Calculated properties

1. Heusler FeCo2Ge, Ti_{Co} defect, 1 of 16 replaced: PBEsol (remark: doubtful) substitutional energy -0.4 eV
2. Cs2PtCl4 (P4/mmm), neutral Cl vacancy, 28-atom cell, from the pure elements: WC (remark: doubtful: it includes the strain energy of another functional's geometry) formation enthalpy 3.2 eV